| formula | case | functional | remark | result |
|---|---|---|---|---|
| InGaZnO$_4$ with an amorphous structure | In atom (bonded to 5 O at 2.05 to 2.27 Å), quenched structure 6, no defects | HSE06 on r²SCAN geometries | such values missed their lab check, which had only other elements; a learned potential made the glass; the sign means little, as η is near 1 | quadrupole coupling C_Q of ¹¹⁵In -220 MHz |
| InN(0001) with adsorbed H | reaction Mg(C5H5)2(g) + H* → MgC5H5* + C5H6(g) (exchange with a surface group; the molecule's C atom bonds to the surface group's H atom, and the rest of the molecule stays on the surface) at a surface In atom, H adatoms at 0.75 per surface atom, 1.30 nm² cell | HSE06-D3(BJ)//r²SCAN+rVV10 | not checked against measurements | adsorption energy before reaction (negative if bound) -1.27 eV; reaction energy (from the separated reactants to the separated products) -0.23 eV; reaction energy (from the separated reactants to the adsorbed products, before desorption) -0.86 eV; desorption energy of the gaseous product 0.63 eV |
| P42/nmc-phase Hf$_{0.5}$Zr$_{0.5}$O$_2$ whose cation sites are 6.25% Er and whose O sites are 1.56% vacant, the vacancies compensating the dopant | Hf$_{15}$Zr$_{15}$Er$_2$O$_{63}$ SQS supercell, one configuration, matched to the polar phase's (111) plane at 0% biaxial strain, own lowest-energy orientation | r²SCAN+rVV10 | - | volume per cation site 33.44 Å³; mean in-plane stress (positive if tensile) 0.3 GPa |
| gas-phase abstraction Rh(C2H4)2(acac) + OH → Rh(CH3C(O)CHC(CH2)O)(C2H4)2 + H2O | acac: acetylacetonate | PW6B95-D3(BJ)//ωB97X-D3(BJ) | the same calculation in ωB97M-V missed its lab check on transition metals' reaction enthalpies | reaction enthalpy at 298 K -98.8 kJ/mol |
| single Ga atom on freestanding pristine monolayer 1T-HfS$_2$ | - | rev-vdW-DF2 on r²SCAN+rVV10 geometries | not checked against measurements; may not be converged | barrier to pass through the sheet from where it lands 4.18 eV |
| wurtzite CoO(0001) with 5.7 bridging OH per nm² (a model of cobalt's native oxide) | full inhibitor layer of acetylacetone (enol) (bound by Hacac + OH* → C5H7O2* + H2O), 1.40 nm² cell, 2.8 molecules per nm² | HSE06-D3(BJ)//r²SCAN+rVV10 | r2SCAN+rVV10 missed its lab check on layers' densities and losses | mean reaction energy per molecule -0.81 eV; reaction energy of putting back the most weakly held molecule -0.62 eV |
| rutile (titanium dioxide) | Ag at the Ti position, M$_{tot}$ = 0 μ_B at q = -1, M$_{tot}$ = 1 μ_B at q = -2, metastable state at q = -2 | DD-r²SCAN + one-dimensional multiphonon theory with HSE06 coupling | the spin is unsure; a lower electronic state was found; depends on the cell's size; from an extrapolated curve; depends on where the coupling is taken; such values missed their lab check badly, and real capture can be far faster | direct multiphonon capture cross-section at 300 K (electron capture at charge -1) 2.1e-19 cm² |
| reaction ZnClBr(g) + e⁻ → ZnBr⁺(g) + Cl(g) + 2e⁻ | - | r²SCAN-D4//ωB97X-D3(BJ) | not checked against measurements | thermochemical threshold energy at 0 K 13.21 eV |